Calculated properties

| Crystal | Space group | Method | Maximum p-type thermoelectric figure of merit at 600 K (κ_L scaled from 300 K) |
|---|---|---|---|
| CuZn2GaTe4 | I-42m | derived from AMSET without the carriers' screening of phonons (r2SCAN's bands fitted to HSE06's, with spin-orbit coupling), and from the phonons' Boltzmann equation (r2SCAN+rVV10) | 0.181 |
| Cu2SiSe3 | Cc | derived from AMSET without the carriers' screening of phonons (r2SCAN's bands fitted to HSE06's, with spin-orbit coupling), and from the phonons' Boltzmann equation (r2SCAN) | 0.682 |